Computed values

* barium silver arsenide BaAg$_{2}$As$_{2}$ (I4/mmm, tetragonal), (100) surface, 9.0 Å film: PBEsol near-Fermi-level density of states (DOS, window half-width ≈ 0.2 eV) 0.236 states/eV per atom
* TiSe (Pnma), (001) surface, 9.4 Å film: PW91 near-Fermi-level density of states (DOS, window half-width ≈ 0.2 eV) 1.173 states/eV per atom
* Ga2CO (P3m1), (11-20) surface, 9.9 Å film: PBEsol (remark: doubtful) near-Fermi-level density of states (DOS, window half-width ≈ 0.2 eV) 0.084 states/eV per atom
* C1 N2 Ti2 Zr1 (P3m1, trigonal), (11-20) surface, 4.6 Å film: r²SCAN near-Fermi-level density of states (DOS, window half-width ≈ 0.2 eV) 0.324 states/eV per atom
* Ge1 Ni1 Pt1 Si1 (Pmn2$_{1}$, orthorhombic): PBEsol near-Fermi-level density of states (DOS, window half-width ≈ 0.2 eV) 0.287 states/eV per atom
* ScAg$_{2}$ intermetallic, (001) thin film, about 14 Å thick, with Au for the outermost Ag: r²SCAN near-Fermi-level density of states (DOS, window half-width ≈ 0.2 eV) 0.686 states/eV per atom
* ordered Zr$_{0.5}$Ti$_{0.5}$Si (P2$_{1}$/m, monoclinic), (010) surface, 7.4 Å film: PBEsol near-Fermi-level density of states (DOS, window half-width ≈ 0.2 eV) 0.604 states/eV per atom
* Ag, (0001) thin film, about 7 Å thick, with Au for the outermost Ag: PBE near-Fermi-level density of states (DOS, window half-width ≈ 0.2 eV) 0.302 states/eV per atom
* tantalum niobium hafnium carbide TaNb$_{2}$HfC$_{3}$ (R3m, rhombohedral), (11-20) surface, 4.8 Å film: PBE near-Fermi-level density of states (DOS, window half-width ≈ 0.2 eV) 0.730 states/eV per atom
* As1 Bi1 Ni2 (P-6m2, hexagonal), (11-20) surface, 7.6 Å film: r²SCAN near-Fermi-level density of states (DOS, window half-width ≈ 0.2 eV) 0.615 states/eV per atom
* TaSSe (P63mc), sheet, 1 layer: vdW-DF-C09 near-Fermi-level density of states (DOS, window half-width ≈ 0.2 eV) 0.811 states/eV per atom
* HfZr$_{5}$Au$_{2}$Ag intermetallic (Fmm2, orthorhombic), (100) surface, 4.6 Å film: PBEsol near-Fermi-level density of states (DOS, window half-width ≈ 0.2 eV) 1.465 states/eV per atom
* Nb3Au2 (I4/mmm): PBEsol near-Fermi-level density of states (DOS, window half-width ≈ 0.2 eV) 0.687 states/eV per atom
* ordered Sn$_{0.5}$Ge$_{0.5}$Se$_{2}$ (P2/m, monoclinic), freestanding sheet, 2 layers: LDA (remark: doubtful) near-Fermi-level density of states (DOS, window half-width ≈ 0.2 eV) 0.141 states/eV per atom
* RhAl3 (Pm-3m), (111) surface, 17.7 Å film: rSCAN near-Fermi-level density of states (DOS, window half-width ≈ 0.2 eV) 0.252 states/eV per atom
* titanium silicide TiSi (Cmmm, orthorhombic), (100) surface, 9.0 Å film: WC near-Fermi-level density of states (DOS, window half-width ≈ 0.2 eV) 0.771 states/eV per atom
* ordered Mg$_{0.5}$Hg$_{0.5}$S (P4/mmm, tetragonal), (110) surface, 16.3 Å film: r²SCAN near-Fermi-level density of states (DOS, window half-width ≈ 0.2 eV) 0.155 states/eV per atom
* C1 Hf1 N2 Ti2 (Immm, orthorhombic): PBE near-Fermi-level density of states (DOS, window half-width ≈ 0.2 eV) 0.336 states/eV per atom
* tantalum niobium molybdenum carbide Ta$_{2}$Nb$_{2}$Mo$_{2}$C$_{3}$ (C2/m, monoclinic), (001) surface, 14.0 Å film: PBE near-Fermi-level density of states (DOS, window half-width ≈ 0.2 eV) 0.510 states/eV per atom
* MoC (F-43m), (110) surface, 9.9 Å film: PBE near-Fermi-level density of states (DOS, window half-width ≈ 0.2 eV) 0.586 states/eV per atom
* CoPdNi intermetallic (I4mm, tetragonal), (100) surface, 6.6 Å film: PBE near-Fermi-level density of states (DOS, window half-width ≈ 0.2 eV) 1.179 states/eV per atom, spin polarisation near the Fermi level -72.27 %, largest on-site spin moment 1.998 μ_B
* ordered W$_{0.5}$Mo$_{0.5}$Si$_{2}$, (100) thin film, about 8 Å thick ({001} on the underlying tetragonal axes), with Ge for the outermost Si: PW91 near-Fermi-level density of states (DOS, window half-width ≈ 0.2 eV) 0.570 states/eV per atom
* Ge1 Ir1 Pt1 Si1 (Pmn2$_{1}$, orthorhombic), (100) surface, 5.4 Å film: PBEsol near-Fermi-level density of states (DOS, window half-width ≈ 0.2 eV) 0.445 states/eV per atom
* ordered Ta$_{0.5}$Nb$_{1.5}$VC$_{3}$ (C2/m, monoclinic), (100) surface, 4.6 Å film: vdW-DF-C09 near-Fermi-level density of states (DOS, window half-width ≈ 0.2 eV) 0.668 states/eV per atom